GaSbO$_4$ (gallium antimonate) (space group I4$_1$md) by DFT-HSE06 -> calculated least direct gap 2.84 eV, calculated band gap with spin-orbit coupling 2.84 eV
Sb$_2$TeS$_2$ (space group R3m) by DFT-HSE06 -> calculated least direct gap 1.05 eV